DFT results

compound & space group & case & functional & spin density integrated over the atom's Voronoi cell [electrons] \\
\hline
zinc-blende SiGe & F-43m & interstitial Mn, an ordered alloy, charge +1, spin 2, about C3v symmetry, nucleus: Ge with 4 Si at 2.40 to 2.46 Å and 1 Mn at 2.81 Å, 2.81 Å from the atom with the most spin, mean of 3 alike & PBEsol on HSE06 geometries & 0.039 \\